{"formula": "Sr2Si5N8", "sg": "Pnma", "xc": "r²SCAN", "magnetization M [Bohr magnetons per atom]": 0.00}
{"formula": "K2CuZnAlTe4", "sg": "I222", "xc": "HSE", "calculated energy band gap [eV]": 2.56}
{"formula": "KAcSiO4", "sg": "Pnma", "case": "(210) surface", "xc": "r²SCAN", "ionization potential [eV]": 5.84}
{"formula": "Pb2Hf4O11", "sg": "P-1", "xc": "r²SCAN", "theoretical density [g/cc]": 9.64, "formation energy with respect to competing phases [meV per atom]": 77, "atomisation energy per atom [eV/atom]": 6.60}
{"formula": "PbSiC2", "sg": "Pna21", "xc": "r²SCAN", "V/N [Å^3/atom]": 13.8}
{"formula": "Zr4MoC5", "sg": "I4/m", "case": "(310) surface", "xc": "r²SCAN", "surface energy [J/m^2]": 1.48}
{"formula": "Lu2CrO6", "sg": "I-42m", "xc": "r²SCAN", "bulk modulus [GPa]": 145}
{"formula": "Th5Be4Ga2Ge2Si3", "sg": "P3m1", "xc": "r²SCAN", "bulk modulus [GPa]": 104}
{"formula": "Co2NiGe7", "sg": "I4/mmm", "xc": "r²SCAN", "shear modulus μ [GPa]": 54, "Young's modulus [GPa]": 142}
{"formula": "2H-tungsten ditelluride", "xc": "r²SCAN+rVV10", "theoretical density [g/cc]": 9.42, "formation energy with respect to competing phases [meV per atom]": 32, "atomisation energy per atom [eV/atom]": 4.52, "lab value": "WTe2 (orthorhombic, Pmn21): density = 9.44 g/cm³"}
{"formula": "CoNi7", "sg": "P21/m", "xc": "r²SCAN", "magnetization M [Bohr magnetons per atom]": 0.88}
{"formula": "Ni16AlSi7O32", "sg": "P-43m", "xc": "r²SCAN+U", "V/N [Å^3/atom]": 9.4}